DFT results

the reaction Mo((CH3)3CN)2(N(CH3)2)2* → Mo(CH3C(CH2)(CH3)N)((CH3)3CN)(N(CH3)2)2* + H* on Mo(321) precovered with 3.0 N(CH3)2 per nm², 1.67 nm² cell by harmonic transition-state theory on rev-vdW-DF2 (remark: this method missed its lab check on clean surfaces' barriers; any barrier to entering the layer is left out; may be too fast, as any rise to the separated fragments isn't counted) -> log10(reaction probability per collision from the gas) at 300 °C, site blocking by the layer ignored -12.0